NbN (niobium nitride) in No. 187, solute K atoms, rich limits set by the pure elements or spontaneous vacancies, ignoring other compounds | r2SCAN meta-GGA (remark: this method missed its lab check; a structure wasn't relaxed in its final electronic state; this route is in doubt) | equilibrium E_a for Nb-vacancy-assisted diffusion from the ground-state site, Nb-rich: 5.94 eV | equilibrium activation energy Q for diffusion via Nb vacancies in the N-rich limit, measured from its lowest-energy site: 3.29 eV